Computed values

Ba3LaO12Ta3 (R3m) / HSE06 / electronic part of the relative permittivity (ε_el) 4.42 / index of refraction 2.10 / Δn 0.063 / normal-incidence reflectance below the band gap 0.126 / electronic polarizability 33.6 Å³ per formula unit [lab value: Ba3LaO12Ta3 (phase not stated): refractive index = 2.161 (at 589 nm, middle principal value)]
Mg(H2PO4)2·2H2O (P21/c) / r²SCAN and r²SCAN+rVV10 / electronic part of the relative permittivity (ε_el) 2.38 / ionic contribution to the dielectric constant 2.69 / index of refraction 1.54 / Δn 0.055 / normal-incidence reflectance below the band gap 0.046 / electronic polarizability 13.8 Å³ per formula unit
BiSiF7 (P21) / HSE06 / electronic part of the relative permittivity (ε_el) 2.36 / index of refraction 1.54 / Δn 0.015 / normal-incidence reflectance below the band gap 0.045 / electronic polarizability 8.82 Å³ per formula unit
Cr2OSe (P21/m) / HSE06 / electronic part of the relative permittivity (ε_el) 7.95 / index of refraction 2.82 / Δn 0.109 / normal-incidence reflectance below the band gap 0.227 / electronic polarizability 10.2 Å³ per formula unit
Cs2I6LiSc (P-3m1) / r²SCAN and r²SCAN+rVV10 / electronic part of the relative permittivity (ε_el) 3.84 / ionic contribution to the dielectric constant 4.56 / index of refraction 1.96 / Δn 0.020 / normal-incidence reflectance below the band gap 0.105 / electronic polarizability 46.1 Å³ per formula unit
AuIrS2 (R-3m) / HSE06 / electronic part of the relative permittivity (ε_el) 9.23 / index of refraction 3.04 / Δn 0.050 / normal-incidence reflectance below the band gap 0.255 / electronic polarizability 13.4 Å³ per formula unit
NaTbSe2 (R-3m) / HSE06 / electronic part of the relative permittivity (ε_el) 5.40 / index of refraction 2.32 / Δn 0.275 / normal-incidence reflectance below the band gap 0.159 / electronic polarizability 14.3 Å³ per formula unit
Nb2PS10 (P21212) / HSE06 / electronic part of the relative permittivity (ε_el) 4.98 / index of refraction 2.23 / Δn 0.492 / normal-incidence reflectance below the band gap 0.145 / electronic polarizability 44.0 Å³ per formula unit
C2H4AgN5O5 (Cc) / r²SCAN and r²SCAN+rVV10 / electronic part of the relative permittivity (ε_el) 2.88 / ionic contribution to the dielectric constant 2.68 / index of refraction 1.70 / Δn 0.163 / normal-incidence reflectance below the band gap 0.067 / electronic polarizability 15.1 Å³ per formula unit
MnNd2NiO6 (P21/c) / r²SCAN+U and HSE06 / electronic part of the relative permittivity (ε_el) 5.59 / ionic contribution to the dielectric constant 12.3 / index of refraction 2.36 / Δn 0.032 / normal-incidence reflectance below the band gap 0.164 / electronic polarizability 16.5 Å³ per formula unit
MnW3(PO4)6 (R3) / r²SCAN+U and HSE06 (remark: has imaginary modes) / electronic part of the relative permittivity (ε_el) 3.63 / index of refraction 1.90 / Δn 0.008 / normal-incidence reflectance below the band gap 0.097 / electronic polarizability 52.4 Å³ per formula unit / highest LO frequency of the IR-active modes 1276 cm-1
LaBiSnO6 (P-31c) / HSE06 / electronic part of the relative permittivity (ε_el) 3.89 / index of refraction 1.97 / Δn 0.132 / normal-incidence reflectance below the band gap 0.107 / electronic polarizability 15.8 Å³ per formula unit
Sn(SO4)2·2H2O (P21/c) / HSE06 / electronic part of the relative permittivity (ε_el) 2.55 / index of refraction 1.60 / Δn 0.042 / normal-incidence reflectance below the band gap 0.053 / electronic polarizability 14.5 Å³ per formula unit
PdB2S4O16 (P-1) / r²SCAN and r²SCAN+rVV10 / electronic part of the relative permittivity (ε_el) 2.69 / ionic contribution to the dielectric constant 1.88 / index of refraction 1.64 / Δn 0.178 / normal-incidence reflectance below the band gap 0.059 / electronic polarizability 24.1 Å³ per formula unit
SrAgScF6 (P-31c) / HSE06 / electronic part of the relative permittivity (ε_el) 2.16 / index of refraction 1.47 / Δn 0.042 / normal-incidence reflectance below the band gap 0.036 / electronic polarizability 9.79 Å³ per formula unit
LiSr2ReO6 (I4/m) / r2SCAN / electronic part of the relative permittivity (ε_el) 4.35 / ionic contribution to the dielectric constant 17.4 / index of refraction 2.08 / Δn 0.007 / normal-incidence reflectance below the band gap 0.124 / electronic polarizability 15.3 Å³ per formula unit
KInP2S7 (C2) / HSE06 / electronic part of the relative permittivity (ε_el) 4.32 / index of refraction 2.08 / Δn 0.278 / normal-incidence reflectance below the band gap 0.123 / electronic polarizability 35.4 Å³ per formula unit
MoO6Sn2 (P321) / r²SCAN+U and PBEsol+U (remark: has imaginary modes) / electronic part of the relative permittivity (ε_el) 5.53 / index of refraction 2.35 / Δn 0.199 / normal-incidence reflectance below the band gap 0.163 / electronic polarizability 15.2 Å³ per formula unit / highest LO frequency of the IR-active modes 724 cm-1
BaH4O4P2 (Ccce) / r²SCAN and r²SCAN+rVV10 / electronic part of the relative permittivity (ε_el) 2.68 / ionic contribution to the dielectric constant 2.48 / index of refraction 1.64 / Δn 0.023 / normal-incidence reflectance below the band gap 0.058 / electronic polarizability 12.4 Å³ per formula unit
AgC2CaO6 (C2/c) / r²SCAN and HSE06 (remark: has imaginary modes) / electronic part of the relative permittivity (ε_el) 5.01 / index of refraction 2.24 / Δn 1.169 / normal-incidence reflectance below the band gap 0.146 / electronic polarizability 16.8 Å³ per formula unit / highest LO frequency of the IR-active modes 1626 cm-1
suolunite (Ca2Si2O5(OH)2·H2O) (Fdd2) / r2SCAN / electronic part of the relative permittivity (ε_el) 2.68 / ionic contribution to the dielectric constant 4.84 / index of refraction 1.64 / Δn 0.010 / normal-incidence reflectance below the band gap 0.058 / electronic polarizability 14.1 Å³ per formula unit [lab value: refractive index = 1.61 (suolunite, at 589 nm, least principal value)]
O5ReSm2 (P4/n) / r2SCAN / electronic part of the relative permittivity (ε_el) 5.03 / ionic contribution to the dielectric constant 13.1 / index of refraction 2.24 / Δn 0.001 / normal-incidence reflectance below the band gap 0.147 / electronic polarizability 14.7 Å³ per formula unit
delafossite CuRhO2 (R-3m) / HSE06 / electronic part of the relative permittivity (ε_el) 6.83 / index of refraction 2.61 / Δn 0.346 / normal-incidence reflectance below the band gap 0.199 / electronic polarizability 7.37 Å³ per formula unit
Cd2Si2AsP3 (C2) / HSE06 / electronic part of the relative permittivity (ε_el) 9.38 / index of refraction 3.06 / Δn 0.049 / normal-incidence reflectance below the band gap 0.258 / electronic polarizability 30.8 Å³ per formula unit